Task: estimate the DFT (PBEsol) result for cubic Cu (No. 225).
Answer: density 9.320 g/cm³, mean distance to the nearest neighbour 2.520 Å, lattice constant a 3.564 Å and mean distance from the Cu site to its 12 nearest neighbours 2.520 Å
In experiments on it, the density is 8.93 g/cm³ (fcc) and a = 3.61 Å (fcc, 298 K).

Task: estimate the DFT (PBEsol) result for CuAu-ordered Ga2PAs (P-4m2).
Answer: density 4.773 g/cm³, mean distance to the nearest neighbour 2.388 Å, lattice constant a 3.923 Å, lattice constant c 5.546 Å and mean distance from the Ga site to its 4 nearest neighbours 2.402 Å